DFT results

r²SCAN gives TmCu2In (Fm-3m) a resistivity rise at 300 K of 0.35 % per K, a resistivity at 77 K of 3.0 μΩ cm, a resistivity of 8nm wire along best of three axes at 300 K of 27 μΩ cm, a current weighted mean free path at 300 K of 9.9 nm, a Drude lifetime at 300 K of 12 fs and an electronic thermal conductivity by Wiedemann Franz at 300 K of 49 W/(m K). r²SCAN predicts that BaPd (No. 63) has a resistivity rise at 300 K of 0.34 % per K, a resistivity at 77 K of 8.3 μΩ cm, a resistivity of 8nm wire along best of three axes at 300 K of 58 μΩ cm, a current weighted mean free path at 300 K of 30 nm, a Drude lifetime at 300 K of 53 fs and an electronic thermal conductivity by Wiedemann Franz at 300 K of 20 W/(m K). r²SCAN predicts that Pt3Sn4 (No. 166) has a resistivity rise at 300 K of 0.34 % per K, a resistivity at 77 K of 2.9 μΩ cm, a resistivity of 8nm wire along best of three axes at 300 K of 24 μΩ cm, a current weighted mean free path at 300 K of 11 nm, a Drude lifetime at 300 K of 9.9 fs and an electronic thermal conductivity by Wiedemann Franz at 300 K of 55 W/(m K). r²SCAN gives WGe2 (I4/mmm) a resistivity rise at 300 K of 0.37 % per K, a resistivity at 77 K of 4.0 μΩ cm, a resistivity of 8nm wire along best of three axes at 300 K of 36 μΩ cm, a current weighted mean free path at 300 K of 15 nm, a Drude lifetime at 300 K of 22 fs and an electronic thermal conductivity by Wiedemann Franz at 300 K of 27 W/(m K). r²SCAN predicts that LaCu2GaSi (P4/nmm) has a resistivity rise at 300 K of 0.36 % per K, a resistivity at 77 K of 2.9 μΩ cm, a resistivity of 8nm wire along best of three axes at 300 K of 31 μΩ cm, a current weighted mean free path at 300 K of 8.5 nm, a Drude lifetime at 300 K of 11 fs and an electronic thermal conductivity by Wiedemann Franz at 300 K of 42 W/(m K). r²SCAN gives Ca3Pd2 (R-3) a resistivity rise at 300 K of 0.35 % per K, a resistivity at 77 K of 3.9 μΩ cm, a resistivity of 8nm wire along best of three axes at 300 K of 46 μΩ cm, a current weighted mean free path at 300 K of 17 nm, a Drude lifetime at 300 K of 33 fs and an electronic thermal conductivity by Wiedemann Franz at 300 K of 36 W/(m K). r²SCAN predicts that Ti4VRh3 (I4/mmm) has a resistivity rise at 300 K of 0.38 % per K, a resistivity at 77 K of 3.7 μΩ cm, a resistivity of 8nm wire along best of three axes at 300 K of 55 μΩ cm, a current weighted mean free path at 300 K of 11 nm, a Drude lifetime at 300 K of 27 fs and an electronic thermal conductivity by Wiedemann Franz at 300 K of 24 W/(m K). PBEsol with spin–orbit coupling predicts that Y2HfN3 (P-3m1) has a resistivity rise at 300 K of 0.47 % per K, a resistivity at 77 K of 0.96 μΩ cm, a resistivity of 8nm wire along best of three axes at 300 K of 32 μΩ cm, a current weighted mean free path at 300 K of 12 nm, a Drude lifetime at 300 K of 13 fs and an electronic thermal conductivity by Wiedemann Franz at 300 K of 52 W/(m K).